Simulation summary

formula	space group	theory	bulk modulus [GPa]
ZnSc2Se4	P63mc	r²SCAN	66
Gd4IrTe3	R-3m	r2SCAN+rVV10	63
yttrium(III) telluride (Y2Te3)	C2/m	r2SCAN+D4	24
Sr2Pt2Al	Immm	PBEsol	72
Hf(CO3)2	P21/c	r²SCAN	19
half-Heusler TaIrSn	-	r²SCAN	198
FeRhSi2	P21	r²SCAN	189
Pd5Ge3	C2/c	r²SCAN	147
Mn4Rh3Te4	R3m	r²SCAN	93
VCuSi	P4/nmm	LDA	201
KMg2RhSb3O11(OH)	P-1	r²SCAN	96
Mn4Pd	I4/m	r²SCAN	97
Ta3In2C2	P63/mmc	r²SCAN	172
KNbSe2	R3m	r2SCAN+rVV10	67
V3Te	Pm-3n	r²SCAN	191
NaSrSb	F-43m	r2SCAN+rVV10	27